[SevenNet-0 (machine-learned potential)] ZrTa2C3 (I4/mmm, tetragonal), +2.4% uniaxial strain along [100], other dimensions held: ΔE vs. the undeformed cell = 9.742 meV per atom, tension-positive uniaxial stress = 10.79 GPa
[r²SCAN] Ca3Mg2Au2P4 (P-3m1, trigonal), +2.4% shear strain between [0001] and [1-100]: ΔE vs. the undeformed cell = 1.411 meV per atom, σ_shear = 0.888 GPa
[r²SCAN] Pt3In2 (P63/mmc, hexagonal), -1% uniaxial strain along [1-100]: ΔE vs. the undeformed cell = 1.218 meV per atom, tension-positive uniaxial stress = -2.180 GPa
[MEAM (force field)] CuZr (Cm), -4.5% uniaxial strain along [001]: ΔE vs. the undeformed cell = 18.33 meV per atom, tension-positive uniaxial stress = -7.701 GPa
[r²SCAN] Zn7S5SeTe (R3m, rhombohedral), +1.5% uniaxial strain along [0001], other dimensions held: ΔE vs. the undeformed cell = 1.781 meV per atom, tension-positive uniaxial stress = 2.026 GPa
[r²SCAN] Y2NiAl4Ge2 (I4/mmm), -3.6% biaxial strain in the (110) plane, other dimensions held: ΔE vs. the undeformed cell = 41.88 meV per atom, direction-averaged in-plane stress σ_ip (positive for tension) = -11.07 GPa
[LAK] Ag (silver), -1.5% biaxial strain in the (111) plane (remark: doubtful: the k-mesh, or the interpolation on it, may be too coarse): ΔE vs. the undeformed cell = 4.887 meV per atom, direction-averaged in-plane stress σ_ip (positive for tension) = -2.302 GPa
[Stillinger-Weber (force field)] Hg3Zn2S5 (I-4m2), +1% uniaxial strain along [001], other dimensions held: ΔE vs. the undeformed cell = 0.677 meV per atom, tension-positive uniaxial stress = 0.936 GPa
[PET-OMAD-S (machine-learned potential)] Sc2AsSb (R-3m), +1.5% biaxial strain in the (10-10) plane: ΔE vs. the undeformed cell = 3.621 meV per atom, direction-averaged in-plane stress σ_ip (positive for tension) = 1.770 GPa
[Stillinger-Weber (force field)] Cd2HgZnS4 (Pm, monoclinic), -1.5% biaxial strain in the (001) plane: ΔE vs. the undeformed cell = 4.155 meV per atom, direction-averaged in-plane stress σ_ip (positive for tension) = -1.880 GPa
[PET-OMat-S (machine-learned potential)] AgZnTe2 (I-42d, tetragonal), +3% uniaxial strain along [110], other dimensions held: ΔE vs. the undeformed cell = 4.842 meV per atom, tension-positive uniaxial stress = 1.691 GPa
[Stillinger-Weber (force field)] Cd2SeTe (P-4m2), +3% uniaxial strain along [100]: ΔE vs. the undeformed cell = 5.322 meV per atom, tension-positive uniaxial stress = 1.848 GPa
[PET-OMAD-S+D3(BJ) (machine-learned potential)] PdN2F14 (I4/m, tetragonal), +1.5% biaxial strain in the (001) plane: ΔE vs. the undeformed cell = 0.400 meV per atom, direction-averaged in-plane stress σ_ip (positive for tension) = 0.284 GPa
[PET-OMAD-S+D3(BJ) (machine-learned potential)] SrTlO6I (P312, trigonal), -3% uniaxial strain along [1-100]: ΔE vs. the undeformed cell = 3.813 meV per atom, tension-positive uniaxial stress = -2.535 GPa
[r²SCAN] Na2LiCa6N3Se3 (C2/m, monoclinic), -1.5% biaxial strain in the (100) plane: ΔE vs. the undeformed cell = 4.135 meV per atom, direction-averaged in-plane stress σ_ip (positive for tension) = -2.184 GPa
[PET-MAD-S 1.6 (machine-learned potential)] Pb3MoO6 (C2/m, monoclinic), -2% biaxial strain in the (001) plane: ΔE vs. the undeformed cell = 5.119 meV per atom, direction-averaged in-plane stress σ_ip (positive for tension) = -2.746 GPa